First-principles data

With DFT-r2SCAN, we obtain for Co2P-type FeMnP an average Bader charge of Mn of 0.85 e, an average Bader charge of Fe of 0.09 e and an average Bader charge of P of -0.94 e.
With r²SCAN+rVV10, we obtain for Tl2Na2P2S6 (No. 12) a computed Eg of 2.06 eV.